DFT results

C1 Fe2 Si2 Y2 (100) surface (C2/m), Y termination above C and, on the other side, Si termination above Fe
functional: r2SCAN meta-GGA
averaged surface energy E_surf: 1.98 J/m²
directionally averaged mean tensile surface stress f: 0.6 N/m